Simulation summary

At the DFT-r2SCAN level, GaPt2Sn3Sr2 (space group Cm) shows an ε_1 at 633 nm of 1.3 and an ε″(633 nm) of 14.
At the DFT-r2SCAN level, Y6As2P3Se (space group C2/m) shows an ε_1 at 633 nm of 9.7 and an ε″(633 nm) of 7.3.
At the DFT-r2SCAN level, Ca3Ga4Zn7 (space group C2/m) shows an ε_1 at 633 nm of -11 and an ε″(633 nm) of 25.
At the DFT-r2SCAN level, Ga3Ge2PtY3 (space group P-62m) shows an ε_1 at 633 nm of 8.8 and an ε″(633 nm) of 23.
According to DFT-r2SCAN, monoclinic dicopper tin trisulfide has an ε_1 at 633 nm of 6.2 and an ε″(633 nm) of 6.1.
At the DFT-r2SCAN level, Y2TiIr4Ge3 (space group P-4m2) shows an ε_1 at 633 nm of 9.0 and an ε″(633 nm) of 15.
According to DFT-r2SCAN, Al8Au4BaSi (space group I4/mmm) has an ε_1 at 633 nm of -0.05 and an ε″(633 nm) of 8.5.
According to DFT-r2SCAN, ordered W0.5Mo0.5Ni (space group Pm) has an ε_1 at 633 nm of 4.8 and an ε″(633 nm) of 30.
At the DFT-r2SCAN level, B3MoSc (space group Cmcm) shows an ε_1 at 633 nm of 0.82 and an ε″(633 nm) of 21.
At the DFT-r2SCAN level, C2LaMn2 (space group I4/mmm) shows an ε_1 at 633 nm of -2.0 and an ε″(633 nm) of 16.
At the r2SCAN+rVV10 level, nickel monoselenide (NiSe) (space group R-3m) shows an ε_1 at 633 nm of -12 and an ε″(633 nm) of 15.
According to DFT-r2SCAN, BaGaMg2Si (space group I4mm) has an ε_1 at 633 nm of 1.4 and an ε″(633 nm) of 17.
At the DFT-r2SCAN level, CaY2In (space group P4/mmm) shows an ε_1 at 633 nm of -6.3 and an ε″(633 nm) of 12.
At the DFT-r2SCAN level, BaYZn2Ge2 (space group P63/mmc) shows an ε_1 at 633 nm of -0.09 and an ε″(633 nm) of 19.
According to DFT-r2SCAN, β-Au7Ga2 has an ε_1 at 633 nm of -15 and an ε″(633 nm) of 18.
According to DFT-r2SCAN, Sr2Au3Zn4Bi (space group P-4m2) has an ε_1 at 633 nm of -7.4 and an ε″(633 nm) of 18.
According to DFT-r2SCAN, Al2AuMo (space group P4/mmm) has an ε_1 at 633 nm of 7.1 and an ε″(633 nm) of 18.
According to DFT-r2SCAN, Co7Mg4Sb6 (space group Im-3m) has an ε_1 at 633 nm of 3.5 and an ε″(633 nm) of 21.
According to DFT-r2SCAN, Ag6LaSi2 (space group P4/mmm) has an ε_1 at 633 nm of -4.1 and an ε″(633 nm) of 14.
At the DFT-r2SCAN level, Ga5Ir (space group I4/mcm) shows an ε_1 at 633 nm of 14 and an ε″(633 nm) of 18.
At the DFT-r2SCAN level, SrNiRuB2 (space group I-4m2) shows an ε_1 at 633 nm of 1.4 and an ε″(633 nm) of 15.
At the DFT-r2SCAN level, As2RhZr6 (space group P-62m) shows an ε_1 at 633 nm of -1.1 and an ε″(633 nm) of 21.
At the DFT-r2SCAN level, AgLa2Mg (space group P4/mmm) shows an ε_1 at 633 nm of -7.3 and an ε″(633 nm) of 14.
According to DFT-r2SCAN, Ba2MgSn3 (space group Cm) has an ε_1 at 633 nm of 8.3 and an ε″(633 nm) of 16.
According to DFT-r2SCAN, AlCaSi (space group P6_3/mmc) has an ε_1 at 633 nm of 7.3 and an ε″(633 nm) of 12.
At the DFT-r2SCAN level, Mg4Rh4Y3 (space group Immm) shows an ε_1 at 633 nm of -9.4 and an ε″(633 nm) of 23.
According to DFT-r2SCAN, AgBa2In4Zn3 (space group P-4m2) has an ε_1 at 633 nm of -5.4 and an ε″(633 nm) of 16.
At the r2SCAN+rVV10 level, AgAu3Bi4Sr2 (space group P-4m2) shows an ε_1 at 633 nm of 2.7 and an ε″(633 nm) of 21.
At the DFT-r2SCAN level, Ti5RhPt2 (space group P-4m2) shows an ε_1 at 633 nm of 0.53 and an ε″(633 nm) of 25.
At the DFT-r2SCAN level, AgAu4Ba2Zn3 (space group P-4m2) shows an ε_1 at 633 nm of -7.8 and an ε″(633 nm) of 17.
According to DFT-r2SCAN, vanadium digermanide (VGe2) (space group I4/mmm) has an ε_1 at 633 nm of 14 and an ε″(633 nm) of 21.
According to DFT-r2SCAN, HfYZn17 (space group R3m) has an ε_1 at 633 nm of 2.9 and an ε″(633 nm) of 30.